Computed values

According to r2SCAN, rocksalt YTe (space group Fm-3m) has a second-highest principal plasma energy divided by the highest of 1, a solar-weighted absorptance of a planar surface of 42 %, a luminous transmittance in daylight (10 nm film) of 78 %, a localized surface plasmon resonance quality factor −ε_1/ε_2 at 633 nm of 0.82, a R(633 nm) of 48 % and a reflectance contrast between polarisations at 633 nm of 0 points.
At the r2SCAN level, Ni3Cu (space group Pm-3m) shows a second-highest principal plasma energy divided by the highest of 1, a solar-weighted absorptance of a planar surface of 28 %, a luminous transmittance in daylight (200 nm film) of 0.00 %, a localized surface plasmon resonance quality factor −ε_1/ε_2 at 555 nm of 0.67, a R(555 nm) of 64 % and a reflectance contrast between polarisations at 555 nm of 0 points.
According to r2SCAN, rhombohedral Zr3As2Se2 (space group R-3m) has a second-highest principal plasma energy divided by the highest of 1, a solar-weighted absorptance of a planar surface of 55 %, a luminous transmittance in daylight (10 nm film) of 43 %, a localized surface plasmon resonance quality factor −ε_1/ε_2 at 633 nm of 0.00, a R(633 nm) of 30 % and a reflectance contrast between polarisations at 633 nm of 1 points.
At the r2SCAN level, orthorhombic Au3Ga (space group Cmce) shows a second-highest principal plasma energy divided by the highest of 0.99, a solar-weighted absorptance of a planar surface of 24 %, a luminous transmittance in daylight (200 nm film) of 0.00 %, a localized surface plasmon resonance quality factor −ε_1/ε_2 at 555 nm of 0.94, a R(555 nm) of 69 % and a reflectance contrast between polarisations at 555 nm of 3 points.
At the r2SCAN level, orthorhombic Dy3NiGe2 (space group Pnma) shows a second-highest principal plasma energy divided by the highest of 0.68, a solar-weighted absorptance of a planar surface of 51 %, a luminous transmittance in daylight (10 nm film) of 29 %, a localized surface plasmon resonance quality factor −ε_1/ε_2 at 800 nm of 0.00, a R(800 nm) of 51 % and a reflectance contrast between polarisations at 800 nm of 9 points.
At the r2SCAN level, orthorhombic Fe2Pd6Cu (space group Fmmm) shows a second-highest principal plasma energy divided by the highest of 0.97, a solar-weighted absorptance of a planar surface of 33 %, a luminous transmittance in daylight (10 nm film) of 18 %, a localized surface plasmon resonance quality factor −ε_1/ε_2 at 633 nm of 0.37, a R(633 nm) of 66 % and a reflectance contrast between polarisations at 633 nm of 1 points.
At the r2SCAN level, hexagonal Cu5Si (space group P-62m) shows a second-highest principal plasma energy divided by the highest of 0.83, a solar-weighted absorptance of a planar surface of 28 %, a luminous transmittance in daylight (10 nm film) of 34 %, a localized surface plasmon resonance quality factor −ε_1/ε_2 at 633 nm of 1.01, a R(633 nm) of 71 % and a reflectance contrast between polarisations at 633 nm of 16 points.
According to r2SCAN, orthorhombic Ni2Si has a second-highest principal plasma energy divided by the highest of 0.97, a solar-weighted absorptance of a planar surface of 44 %, a luminous transmittance in daylight (10 nm film) of 28 %, a localized surface plasmon resonance quality factor −ε_1/ε_2 at 532 nm of 0.07, a R(532 nm) of 50 % and a reflectance contrast between polarisations at 532 nm of 6 points.
At the r2SCAN level, tetragonal CuAl4 (space group P4/nmm) shows a second-highest principal plasma energy divided by the highest of 1, a solar-weighted absorptance of a planar surface of 19 %, a luminous transmittance in daylight (10 nm film) of 14 %, a localized surface plasmon resonance quality factor −ε_1/ε_2 at 350 nm of 1.42, a R(350 nm) of 76 % and a reflectance contrast between polarisations at 350 nm of 0 points.
At the r2SCAN level, TlIn (space group I41md) shows a second-highest principal plasma energy divided by the highest of 1, a solar-weighted absorptance of a planar surface of 16 %, a luminous transmittance in daylight (10 nm film) of 16 %, a localized surface plasmon resonance quality factor −ε_1/ε_2 at 633 nm of 1.17, a R(633 nm) of 80 % and a reflectance contrast between polarisations at 633 nm of 3 points.
According to r2SCAN, MgNiSn (space group F-43m) has a second-highest principal plasma energy divided by the highest of 1, a solar-weighted absorptance of a planar surface of 31 %, a luminous transmittance in daylight (10 nm film) of 44 %, a localized surface plasmon resonance quality factor −ε_1/ε_2 at 633 nm of 0.79, a R(633 nm) of 61 % and a reflectance contrast between polarisations at 633 nm of 0 points.
At the r2SCAN level, MnHf2S4 (space group Fd-3m) shows a second-highest principal plasma energy divided by the highest of 1, a solar-weighted absorptance of a planar surface of 64 %, a luminous transmittance in daylight (10 nm film) of 80 %, a localized surface plasmon resonance quality factor −ε_1/ε_2 at 633 nm of 0.00, a R(633 nm) of 9 % and a reflectance contrast between polarisations at 633 nm of 0 points.
At the r2SCAN level, trigonal ordered Ba0.5Sr0.5Si2 (space group P-3m1) shows a second-highest principal plasma energy divided by the highest of 1, a solar-weighted absorptance of a planar surface of 59 %, a luminous transmittance in daylight (10 nm film) of 33 %, a localized surface plasmon resonance quality factor −ε_1/ε_2 at 250 nm of 0.41, a R(250 nm) of 56 % and a reflectance contrast between polarisations at 250 nm of 17 points.
According to r2SCAN, cubic ordered W0.5Mo0.5 (space group Fd-3m) has a second-highest principal plasma energy divided by the highest of 1, a solar-weighted absorptance of a planar surface of 36 %, a luminous transmittance in daylight (200 nm film) of 0.00 %, a localized surface plasmon resonance quality factor −ε_1/ε_2 at 555 nm of 0.00, a R(555 nm) of 55 % and a reflectance contrast between polarisations at 555 nm of 0 points.
According to r2SCAN, Ni2H (space group Pnnm) has a second-highest principal plasma energy divided by the highest of 0.92, a solar-weighted absorptance of a planar surface of 33 %, a luminous transmittance in daylight (10 nm film) of 27 %, a localized surface plasmon resonance quality factor −ε_1/ε_2 at 633 nm of 0.50, a R(633 nm) of 62 % and a reflectance contrast between polarisations at 633 nm of 1 points.
At the r2SCAN level, tetragonal Cu5Be5Zn2 (space group P4mm) shows a second-highest principal plasma energy divided by the highest of 1, a solar-weighted absorptance of a planar surface of 19 %, a luminous transmittance in daylight (10 nm film) of 59 %, a localized surface plasmon resonance quality factor −ε_1/ε_2 at 532 nm of 0.59, a R(532 nm) of 49 % and a reflectance contrast between polarisations at 532 nm of 14 points.
According to r2SCAN, trigonal ordered ZnGa0.5Al1.5 (space group P-3m1) has a second-highest principal plasma energy divided by the highest of 1, a solar-weighted absorptance of a planar surface of 10 %, a luminous transmittance in daylight (10 nm film) of 8 %, a localized surface plasmon resonance quality factor −ε_1/ε_2 at 633 nm of 1.80, a R(633 nm) of 88 % and a reflectance contrast between polarisations at 633 nm of 1 points.
At the r2SCAN+rVV10 level, rhombohedral NaThS2 (space group R-3m) shows a second-highest principal plasma energy divided by the highest of 1, a solar-weighted absorptance of a planar surface of 73 %, a luminous transmittance in daylight (10 nm film) of 84 %, a localized surface plasmon resonance quality factor −ε_1/ε_2 at 633 nm of 0.00, a R(633 nm) of 12 % and a reflectance contrast between polarisations at 633 nm of 11 points.
At the r2SCAN level, monoclinic TiTa3S8 (space group P2/m) shows a second-highest principal plasma energy divided by the highest of 0.52, a solar-weighted absorptance of a planar surface of 56 %, a localized surface plasmon resonance quality factor −ε_1/ε_2 at 1064 nm of 0.03, a R(1064 nm) of 49 % and a reflectance contrast between polarisations at 1064 nm of 33 points.
According to r2SCAN, orthorhombic Y9Sn4Se10 (space group Cmmm) has a second-highest principal plasma energy divided by the highest of 1, a solar-weighted absorptance of a planar surface of 60 %, a luminous transmittance in daylight (200 nm film) of 1 %, a localized surface plasmon resonance quality factor −ε_1/ε_2 at 555 nm of 0.00, a R(555 nm) of 25 % and a reflectance contrast between polarisations at 555 nm of 6 points.
At the r2SCAN level, trigonal Al3CrZr24N32 (space group P-3m1) shows a second-highest principal plasma energy divided by the highest of 1, a solar-weighted absorptance of a planar surface of 61 %, a luminous transmittance in daylight (200 nm film) of 0.00 %, a localized surface plasmon resonance quality factor −ε_1/ε_2 at 555 nm of 0.00, a R(555 nm) of 33 % and a reflectance contrast between polarisations at 555 nm of 8 points.
According to r2SCAN, tetragonal FeAlGe (space group I4mm) has a second-highest principal plasma energy divided by the highest of 1, a solar-weighted absorptance of a planar surface of 51 %, a luminous transmittance in daylight (200 nm film) of 0.00 %, a localized surface plasmon resonance quality factor −ε_1/ε_2 at 555 nm of 0.00, a R(555 nm) of 51 % and a reflectance contrast between polarisations at 555 nm of 2 points.
At the r2SCAN level, orthorhombic Zr3N2 (space group Immm) shows a second-highest principal plasma energy divided by the highest of 0.66, a solar-weighted absorptance of a planar surface of 43 %, a luminous transmittance in daylight (10 nm film) of 23 %, a localized surface plasmon resonance quality factor −ε_1/ε_2 at 633 nm of 0.05, a R(633 nm) of 58 % and a reflectance contrast between polarisations at 633 nm of 9 points.
According to r2SCAN+D4, TiSe5 (space group Cmcm) (remark: only rough, in a semimetal) has a second-highest principal plasma energy divided by the highest of 0.57.
According to r2SCAN, rhombohedral Na3GaV2O4 (space group R-3m) has a second-highest principal plasma energy divided by the highest of 0.98, a solar-weighted absorptance of a planar surface of 42 %, a luminous transmittance in daylight (10 nm film) of 84 %, a localized surface plasmon resonance quality factor −ε_1/ε_2 at 633 nm of 2.18, a R(633 nm) of 62 % and a mean interband contribution to Im ε between 800 and 2500 nm of 9.1.
According to r2SCAN, hexagonal Ca3InO2 (space group P63/mmc) has a second-highest principal plasma energy divided by the highest of 1, a solar-weighted absorptance of a planar surface of 51 %, a luminous transmittance in daylight (10 nm film) of 66 %, a localized surface plasmon resonance quality factor −ε_1/ε_2 at 633 nm of 0.06, a R(633 nm) of 49 % and a reflectance contrast between polarisations at 633 nm of 29 points.
According to r2SCAN+rVV10, tetragonal KCu2Se2 (space group I4/mmm) has a second-highest principal plasma energy divided by the highest of 1, a solar-weighted absorptance of a planar surface of 67 %, a luminous transmittance in daylight (10 nm film) of 77 %, a localized surface plasmon resonance quality factor −ε_1/ε_2 at 633 nm of 0.00 and a reflectance contrast between polarisations at 633 nm of 5 points.
At the r2SCAN+rVV10 level, rhombohedral Ba3Y2Ge2Se4 (space group R-3m) shows a second-highest principal plasma energy divided by the highest of 1, a solar-weighted absorptance of a planar surface of 63 %, a luminous transmittance in daylight (200 nm film) of 0.00 %, a localized surface plasmon resonance quality factor −ε_1/ε_2 at 555 nm of 0.00, a R(555 nm) of 23 % and a reflectance contrast between polarisations at 555 nm of 6 points.
At the r2SCAN+rVV10 level, orthorhombic YScTe6 (space group Pmmn) shows a second-highest principal plasma energy divided by the highest of 0.99, a solar-weighted absorptance of a planar surface of 42 %, a luminous transmittance in daylight (10 nm film) of 52 %, a localized surface plasmon resonance quality factor −ε_1/ε_2 at 1064 nm of 2.34, a R(1064 nm) of 70 % and a reflectance contrast between polarisations at 1064 nm of 63 points.
According to r2SCAN, MgAgGa (space group Pnma) has a second-highest principal plasma energy divided by the highest of 0.93, a solar-weighted absorptance of a planar surface of 30 %, a luminous transmittance in daylight (10 nm film) of 15 %, a localized surface plasmon resonance quality factor −ε_1/ε_2 at 300 nm of 1.71, a R(300 nm) of 73 % and a reflectance contrast between polarisations at 300 nm of 4 points.
According to r2SCAN, Mo8O15N (space group P-1) has a second-highest principal plasma energy divided by the highest of 0.88, a solar-weighted absorptance of a planar surface of 60 %, a luminous transmittance in daylight (200 nm film) of 2 %, a localized surface plasmon resonance quality factor −ε_1/ε_2 at 555 nm of 0.00, a R(555 nm) of 18 % and a reflectance contrast between polarisations at 555 nm of 11 points.
According to r2SCAN, Li2PtAl3O6 (space group R-3m) has a second-highest principal plasma energy divided by the highest of 1, a solar-weighted absorptance of a planar surface of 69 %, a luminous transmittance in daylight (10 nm film) of 83 %, a localized surface plasmon resonance quality factor −ε_1/ε_2 at 633 nm of 0.00, a R(633 nm) of 14 % and a reflectance contrast between polarisations at 633 nm of 3 points.